Computed values

* ordered BiBrCl0.5I1.5, 2D slab: PBE+D3 (remark: doubtful) ionization energy 6.69 eV